DFT results

When an N atom (in C2H9N2Si; bonded to 2 H and N; accepting an H bond from O, donating an H bond to O) of the adsorbed product of the step O-SiMe2(NMe2)* + N2H4 → O-SiMe2(NHNH2)* + HNMe2 (earlier: SiMe2(NMe2)2 binds at O-H and loses NMe2 as HNMe2) on α-cristobalite SiO2(101) slab with single (Q3) silanols at a coverage of 4.9 nm⁻² (coverage 0.61 per nm²) is calculated with r2SCAN ΔSCF on r2SCAN+rVV10 geometries (remark: its lab check passed, but had no case like this; the product may have lower forms), the core-level N 1s binding energy (from the vacuum level of the adsorbate-free surface, calibrated to one measured line) is 405.98 eV. We ran ωB97X-D3(BJ) on gaseous V(NH2)⁺ (quartet, cation of: amidovanadium) and found that its V-N distance is 1.821 Å.